Simulation summary

[GGA-PBEsol] triclinic Li₄SnSiS₆ (P1, No. 1): mixing enthalpy with respect to Cc Li₂SiS₃ and Cc Li₂SnS₃ = 2.039 meV per atom